First-principles data

Task: estimate the r2SCAN+rVV10 result for a surface Cu atom (bonded to 8 Cu, and to Mg of the adsorbate; level with the adsorbate-free surface's top heavy atom; one of 4 alike) beside reacted MgCp2 (split into C5H5Mg (on Cu) and C5H5 (on Cu)) on clean Cu(100) (θ = 0.99 nm⁻²) (remark: other products may be lower).
Answer: shortest Cu–Cu bond 2.44 angstrom, d_max(Cu–Cu) 2.52 angstrom and d(Cu–Mg_ads) 2.78 angstrom